Calculations on the Al-vacancy pair (Al$_\text{Ge}$–V$_\text{O}$) in rutile germanium dioxide (P4$_2$/mnm) (charge -1, atom: Al with 5 O at 1.78 to 1.86 Å, part of the defect) with r2SCAN ΔSCF (remark: such values missed their lab check, which had only other elements) yield an Al 2p core-level shift with respect to Al_Ge in the -1 charge state of 0.24 eV, an Al 2p initial-state CLS vs. Al_Ge (q = -1) of 0.31 eV and a final-state contribution to the Al 2p core-level shift relative to Al on the Ge site in charge state -1 of -0.07 eV.
Calculations on a (0001)-cut slab of B4 (wurtzite, P63mc) AlN with 7 cationic layers and vacuum on both sides (no adsorbates) with r2SCAN+rVV10 (remark: not checked against measurements; unsure, as the film's gap is nearly or fully closed in r2SCAN+rVV10; only metastable; rough) yield an E(triplet) − E(singlet) of 1.8 eV.
Calculations on perovskite LaScO3 ((001) film at -3% biaxial strain, space group P21/m) with r2SCAN+rVV10 (remark: not checked against measurements) yield a deformation energy vs. the unstressed lattice of 117.8 meV per formula unit and a mean in-plane stress (positive for tension) of -9.8 GPa.
Calculations on a Zn atom (bonded to 4 O; 2.88 Å from the defect) at interstitial H (charge -1; as a hydroxyl; nearest metals Zn at 2.4 Å, Zn at 2.6 Å, Zn at 2.7 Å, Zn at 2.7 Å and Zn at 2.9 Å) in amorphous ternary oxide containing indium and zinc in a mole ratio of 1 to 1 with r2SCAN (remark: such values missed their lab check; a learned potential made the glass; it may ionize in a larger cell; metals trap two of the electrons, and in HSE06 such forms are almost never as stable as charge +1; includes a lasting rearrangement of the glass) yield a ⁶⁷Zn quadrupolar coupling constant C_Q of -16.0 MHz and an asymmetry parameter of the nuclear quadrupole interaction of 0.76.